First-principles data

According to DFT-r2SCAN, monoclinic ZnGa$_{2}$SiO$_{6}$ [P2$_{1}$/c] has a volume of 10.3 Å³/atom.